Simulation summary

* CaBi2O4 (C2/m): GGA-PBEsol mean Bi–neighbor distance (3 nearest neighbors) 2.209 Å